Simulation summary

According to PBEsol, Ru substituting for Al at the coincidence interface of Al3Sc(111) with O-terminated α-quartz SiO2(0001) (one solute atom per 0.87 nm², matched at 3:4 surface cells, rotated by 30°, SiO2 strained by 1.7% and 1.7%) (remark: not checked against measurements; an idealized interface, with no sites tried inside the SiO2; the partner has distorted; a lower structure may exist; the solute relaxes over 1 Å off that site) has a segregation energy from a substitutional site in bulk Al3Sc (negative if bound) (most stable site) of -0.21 eV. At the r2SCAN level, W substituting for Al at the coincidence interface of Al3Sc(111) with Ru(0001) (substituting on the most open Al site, one solute atom per 0.87 nm², matched at 3:13 surface cells, rotated by 16.1°, Ru strained by 2.7% and 2.7%) (remark: not checked against measurements; an idealized interface, with no sites tried inside the Ru) shows a segregation energy from a substitutional site in bulk Al3Sc (negative if bound) of 0.11 eV. According to PBEsol, P replacing Al at the coincidence-site interface joining the (111) face of Al3Sc to the N-terminated (000-1) face of wurtzite AlN (area per solute 1.16 nm², supercell with 4:13 surface cells, rotation angle 13.9°, in-plane strains in AlN of 3.2% and 3.2%) (remark: not checked against measurements; an idealized interface, with no sites tried inside the AlN) has a segregation energy from a substitutional site in bulk Al3Sc (negative if bound) (most stable site) of -0.82 eV. At the r²SCAN+rVV10 level, W substituted at Al sites of the Al3Sc(111)/graphene bilayer coincidence interface (substitution on the most compressed Al site at one solute atom per 0.87 nm², 3:16 surface-cell supercell, twisted 30°, graphene strained by 1.8% and 1.8%) (remark: not checked against measurements; an idealized interface, with no sites tried inside the graphene) shows a segregation energy from a substitutional site in bulk Al3Sc (negative if bound) of 0.11 eV. According to RPBE, Mn substituting for Sc at the coincidence interface of Al3Sc(111) with Si-terminated 3C-SiC(111) (area per solute 1.16 nm², supercell with 4:13 surface cells, rotation angle 13.9°, in-plane strains in SiC of 4.1% and 4.1%) (remark: not checked against measurements; an idealized interface, with no sites tried inside the SiC) has a segregation energy from a substitutional site in bulk Al3Sc (negative if bound) (most stable site) of -1.36 eV. At the r2SCAN level, the P-for-Sc substitution at the coincidence-type interphase boundary between (111)-oriented Al3Sc and (0001)-oriented Ti (on the Sc site 2.9 Å from the interface, 1 solute atom per 0.87 nm², 1:4 surface cell match, 0° rotation, Ti strained by -1.6% and -1.6%) (remark: not checked against measurements; an idealized interface, with no sites tried inside the Ti; the solute relaxes over 1 Å off that site) shows a segregation energy from a substitutional site in bulk Al3Sc (negative if bound) of -0.19 eV. According to RPBE, titanium on Al sites in the Al3Sc(111) / N-terminated WC-type TaN(0001) coincidence interface (area per solute 0.87 nm², supercell with 1:4 surface cells, rotation angle 0°, in-plane strains in TaN of -1.6% and -1.6%) (remark: not checked against measurements; an idealized interface, with no sites tried inside the TaN; a lower, rearranged form isn't counted) has a segregation energy from a substitutional site in bulk Al3Sc (negative if bound) (most stable site) of -1.23 eV.